Calculated properties

Y3Al4SbSe12 (No. 6) | r²SCAN+rVV10 | volume per atom 27.7 A^3/atom